According to DFT-r2SCAN, Sr4GeS5 (No. 139) has an electron effective mass m* of 0.24 m0.
According to DFT-PBEsol, BeK2RbCsAs2 (No. 160) has an electron effective mass m* of 0.26 m0.
At the r²SCAN+rVV10 level, MoN2F4 (P-1) (remark: doubtful) shows an electron effective mass m* of 6.15 m0.
According to DFT-r2SCAN, ScLiTe2 (No. 166) has an electron effective mass m* of 0.53 m0.
At the DFT-PBEsol level, Na2RbCsS2 (No. 99) shows an electron effective mass m* of 0.27 m0.
At the DFT-PBEsol level, Ba4PTe2I (No. 139) shows an electron effective mass m* of 0.33 m0.
At the DFT-r2SCAN level, TiRb2Br4Cl2 (No. 139) (remark: doubtful) shows an electron effective mass m* of 2.08 m0.
At the DFT-r2SCAN level, Sn3AsO4F3 (R3) shows an electron effective mass m* of 1.08 m0.
According to DFT-r2SCAN, AgLuSrSe3 (No. 63) has an electron effective mass m* of 0.61 m0.
At the r²SCAN+rVV10 level, AlGa2In2Sb5 (No. 119) shows an electron effective mass m* of 0.04 m0.
According to DFT-PBEsol, CsRb2Cl3 (P-3m1) has an electron effective mass m* of 0.41 m0.
According to BLYP, YGaAl2N4 (Pmm2) has an electron effective mass m* of 0.60 m0.
At the DFT-PBEsol level, GaPt2Zr2Sb (No. 122) (remark: doubtful) shows an electron effective mass m* of 0.95 m0.
At the AK13 level, Cu2Rb3I5 (No. 71) shows an electron effective mass m* of 0.55 m0.
At the DFT-PBEsol level, InRaO6I (No. 149) shows an electron effective mass m* of 0.45 m0.
According to DFT-r2SCAN, Cs2InBiIBr5 (P1) (remark: doubtful) has an electron effective mass m* of 0.19 m0.
At the DFT-PBEsol level, K2Fr4I5Br (No. 12) shows an electron effective mass m* of 0.31 m0.
At the DFT-r2SCAN level, Cd6S2SeTe3 (No. 156) shows an electron effective mass m* of 0.10 m0.
According to r²SCAN+D3(BJ)-ATM, ZnSr5O6 (No. 12) has an electron effective mass m* of 0.37 m0.
At the DFT-r2SCAN level, MgNa2I4 (No. 139) shows an electron effective mass m* of 0.49 m0.
According to vdW-DF2, Sn3ZrSSe7 (No. 156) (remark: doubtful) has an electron effective mass m* of 0.61 m0.
At the TM level, LaBiO4 (C2/c) shows an electron effective mass m* of 0.38 m0.
According to TM, Li4HgN2 (R-3m) has an electron effective mass m* of 0.51 m0.
At the DFT (LDA) level, HfSc2MgO6 (No. 148) shows an electron effective mass m* of 2.49 m0.